Ta(110) (clean surface), surface Ta atom (bonded to H and 10 Ta; level with the adsorbate-free surface's top heavy atom; one of 2 alike) beside reacted GaEt3 (split into C2H5Ga (on Ta), C2H5 (on Ta), C2H4 (on Ta) and H (on Ta)), adsorbate coverage of 0.81 per nm² by r²SCAN+rVV10 (remark: other products may be lower) → bond length Ta-H 2.00 Å, shortest bond length Ta-Ta 2.78 Å, longest bond length Ta-Ta 3.31 Å
bare cubic TaN(100), distorted, surface Ta atom (bonded to H and 5 N; 0.6 Å below the adsorbate-free surface's top heavy atom; one of 3 alike) beside intact adsorbed trisilylamine, coverage 0.65 per nm² by r²SCAN+rVV10 (remark: the thin slab distorts; the surface is metastable, as it has a lower form; at best metastable, as a reacted form is lower; a bond of the surface opens) → bond length Ta-H 1.98 Å, shortest bond length Ta-N 2.18 Å, longest bond length Ta-N 2.33 Å